Calculated properties

Within r2SCAN+U+rVV10, trigonal CrMgCsCl6 (P312) is found to have an n-type DOS effective mass of 10 m_e, an effective DOS Nc (T = 300 K) of 8.5e+20 per cm³, a CB1–CB2 separation within the CBM spin channel of 0.01 eV, a ΔE from CBM to opposite-spin CBM of 1.29 eV, a hole effective mass of 10 m_e and a mh* (DOS) of 6.4 m_e.

Within r2SCAN meta-GGA, trigonal Y6BaSi3B6O24F2 (P3m1) is found to have an n-type DOS effective mass of 1.0 m_e, an effective DOS Nc (T = 300 K) of 2.6e+19 per cm³, an energy difference between the first and second conduction bands of 0.29 eV, a hole effective mass of 15 m_e, a mh* (DOS) of 24 m_e and a NV (300 K) of 3e+21 per cm³.

β-BaZrP2O8 was studied in r2SCAN meta-GGA, where its n-type DOS effective mass equals 1.0 m_e, its effective DOS Nc (T = 300 K) equals 2.6e+19 per cm³, its energy difference between the first and second conduction bands equals 0.46 eV, its hole effective mass equals 7.6 m_e, its mh* (DOS) equals 18 m_e and its NV (300 K) equals 2e+21 per cm³.

orthorhombic C20H18S2 (Cmc2_1) was studied in r2SCAN+rVV10, where its n-type DOS effective mass equals 4.6 m_e, its effective DOS Nc (T = 300 K) equals 2.5e+20 per cm³, its energy difference between the first and second conduction bands equals 0.00 eV, its hole effective mass equals 7.6 m_e, its mh* (DOS) equals 6.9 m_e and its NV (300 K) equals 4.5e+20 per cm³.

Within r2SCAN meta-GGA, RbYBe2F8 (C2/m) is found to have an n-type DOS effective mass of 0.70 m_e, an effective DOS Nc (T = 300 K) of 1.5e+19 per cm³, an energy difference between the first and second conduction bands of 0.58 eV, a hole effective mass of 32 m_e, a mh* (DOS) of 26 m_e and a NV (300 K) of 3.2e+21 per cm³.

Within r2SCAN+U, Mn2ScInO6 (R3) is found to have an n-type DOS effective mass of 4.0 m_e, an effective DOS Nc (T = 300 K) of 2e+20 per cm³, a CB1–CB2 separation within the CBM spin channel of 0.48 eV, a ΔE from CBM to opposite-spin CBM of 1.39 eV, a hole effective mass of 1.2 m_e and a mh* (DOS) of 2.1 m_e.

Ag3(PO4)2 (P21/c) was studied in r2SCAN meta-GGA, where its n-type DOS effective mass equals 2.3 m_e, its effective DOS Nc (T = 300 K) equals 9e+19 per cm³, its CB1–CB2 separation within the CBM spin channel equals 0.00 eV, its hole effective mass equals 3.8 m_e, its mh* (DOS) equals 5.4 m_e and its NV (300 K) equals 3.2e+20 per cm³.

orthorhombic AuTlSe (Pmma) was studied in r2SCAN+rVV10, where its n-type DOS effective mass equals 0.24 m_e, its effective DOS Nc (T = 300 K) equals 3e+18 per cm³, its energy difference between the first and second conduction bands equals 0.14 eV, its hole effective mass equals 0.49 m_e, its mh* (DOS) equals 2.0 m_e and its NV (300 K) equals 7.3e+19 per cm³.

Within r2SCAN meta-GGA, hexagonal GaMnY3S7 (P6_3) is found to have an n-type DOS effective mass of 2.9 m_e, an effective DOS Nc (T = 300 K) of 1.2e+20 per cm³, a CB1–CB2 separation within the CBM spin channel of 0.01 eV, a hole effective mass of 2.6 m_e, a mh* (DOS) of 4.0 m_e and a NV (300 K) of 2e+20 per cm³.

cubic NiHgRb2F6 (Fm-3m) was studied in r2SCAN+U, where its n-type DOS effective mass equals 0.54 m_e, its effective DOS Nc (T = 300 K) equals 9.9e+18 per cm³, its CB1–CB2 separation within the CBM spin channel equals 0.94 eV, its hole effective mass equals 0.99 m_e, its mh* (DOS) equals 2.2 m_e and its NV (300 K) equals 8.2e+19 per cm³.

Within r2SCAN+U, NaFeV2O7 (C2) is found to have an n-type DOS effective mass of 9.7 m_e, an effective DOS Nc (T = 300 K) of 7.6e+20 per cm³, a CB1–CB2 separation within the CBM spin channel of 0.00 eV, a hole effective mass of 13 m_e, a mh* (DOS) of 12 m_e and a NV (300 K) of 9.8e+20 per cm³.

Within r2SCAN+U, monoclinic UGa2Br6 (P2_1/c) is found to have an n-type DOS effective mass of 13 m_e, an effective DOS Nc (T = 300 K) of 1.1e+21 per cm³, a CB1–CB2 separation within the CBM spin channel of 0.00 eV, a ΔE from CBM to opposite-spin CBM of 1.03 eV, a hole effective mass of 3.7 m_e and a mh* (DOS) of 4.6 m_e.

cubic BiRbCs2F6 (Fm-3m) was studied in r2SCAN meta-GGA, where its n-type DOS effective mass equals 4.1 m_e, its effective DOS Nc (T = 300 K) equals 2.1e+20 per cm³, its energy difference between the first and second conduction bands equals 0.31 eV, its hole effective mass equals 2.3 m_e, its mh* (DOS) equals 5.0 m_e and its NV (300 K) equals 2.8e+20 per cm³.

cubic Mo2MgO4 (Fd-3m) was studied in r2SCAN+U, where its n-type DOS effective mass equals 0.52 m_e, its effective DOS Nc (T = 300 K) equals 9.4e+18 per cm³, its CB1–CB2 separation within the CBM spin channel equals 0.25 eV, its hole effective mass equals 2.5 m_e, its mh* (DOS) equals 2.3 m_e and its NV (300 K) equals 8.7e+19 per cm³.

monoclinic BaAg2K2Cl6 (C2/m) was studied in r2SCAN+rVV10, where its n-type DOS effective mass equals 0.51 m_e, its effective DOS Nc (T = 300 K) equals 9.2e+18 per cm³, its energy difference between the first and second conduction bands equals 1.60 eV, its hole effective mass equals 3.3 m_e, its mh* (DOS) equals 3.4 m_e and its NV (300 K) equals 1.6e+20 per cm³.

BiSnSbO6 (P312) was studied in r2SCAN meta-GGA, where its n-type DOS effective mass equals 0.48 m_e, its effective DOS Nc (T = 300 K) equals 8.3e+18 per cm³, its energy difference between the first and second conduction bands equals 1.97 eV, its hole effective mass equals 0.69 m_e, its mh* (DOS) equals 1.1 m_e and its NV (300 K) equals 2.8e+19 per cm³.

orthorhombic NbPaO5 (P222_1) was studied in r2SCAN meta-GGA, where its n-type DOS effective mass equals 3.6 m_e, its effective DOS Nc (T = 300 K) equals 1.7e+20 per cm³, its energy difference between the first and second conduction bands equals 0.33 eV, its hole effective mass equals 2.0 m_e, its mh* (DOS) equals 3.1 m_e and its NV (300 K) equals 1.4e+20 per cm³.

Within r2SCAN meta-GGA, tetragonal neptunium trioxide (NpO3) (I4/mcm) is found to have an n-type DOS effective mass of 3.6 m_e, an effective DOS Nc (T = 300 K) of 1.7e+20 per cm³, a CB1–CB2 separation within the CBM spin channel of 0.11 eV and a separation of the two highest valence bands in the VBM spin channel of 0.52 eV.

triclinic NpAgLi2Cl8 (P-1) was studied in r2SCAN+rVV10, where its n-type DOS effective mass equals 2.6 m_e, its effective DOS Nc (T = 300 K) equals 1.1e+20 per cm³, its CB1–CB2 separation within the CBM spin channel equals 1.18 eV, its ΔE from CBM to opposite-spin CBM equals 1.73 eV, its hole effective mass equals 8.6 m_e and its mh* (DOS) equals 5.2 m_e.

Within r2SCAN+U, MnTi2O5 (C2/c) is found to have an n-type DOS effective mass of 2.5 m_e, an effective DOS Nc (T = 300 K) of 9.9e+19 per cm³, a CB1–CB2 separation within the CBM spin channel of 0.11 eV, a hole effective mass of 3.2 m_e, a mh* (DOS) of 7.2 m_e and a NV (300 K) of 4.9e+20 per cm³.

Within r2SCAN+rVV10, rhombohedral SnSrTl2Cl6 (R3) is found to have an n-type DOS effective mass of 1.8 m_e, an effective DOS Nc (T = 300 K) of 6.2e+19 per cm³, an energy difference between the first and second conduction bands of 0.54 eV, a hole effective mass of 2.6 m_e, a mh* (DOS) of 2.4 m_e and a NV (300 K) of 9.1e+19 per cm³.

orthorhombic BaLiSbS3 (Pbam) was studied in r2SCAN+rVV10, where its n-type DOS effective mass equals 0.80 m_e, its effective DOS Nc (T = 300 K) equals 1.8e+19 per cm³, its energy difference between the first and second conduction bands equals 0.00 eV, its hole effective mass equals 1.8 m_e, its mh* (DOS) equals 2.2 m_e and its NV (300 K) equals 8e+19 per cm³.

Within r2SCAN+rVV10, monoclinic PbCs4O4 (P2_1/c) is found to have an n-type DOS effective mass of 0.53 m_e, an effective DOS Nc (T = 300 K) of 9.6e+18 per cm³, an energy difference between the first and second conduction bands of 0.56 eV, a hole effective mass of 18 m_e, a mh* (DOS) of 9.4 m_e and a NV (300 K) of 7.3e+20 per cm³.

monoclinic NbBaKSe4 (P2_1/m) was studied in r2SCAN+rVV10, where its n-type DOS effective mass equals 1.5 m_e, its effective DOS Nc (T = 300 K) equals 4.6e+19 per cm³, its energy difference between the first and second conduction bands equals 0.27 eV, its hole effective mass equals 1.1 m_e, its mh* (DOS) equals 3.1 m_e and its NV (300 K) equals 1.4e+20 per cm³.